compound & method & remark & energy of dissociation at 0 K [eV] \\
\hline
the gas-phase dissociation FeCpEt(CO)⁻ (rearranged) → FeCpEt⁻ + CO & ωB97M-V//ωB97X-D3(BJ) & not checked against measurements; far from the other functionals; the double hybrid and the other functionals disagree & 0.90 \\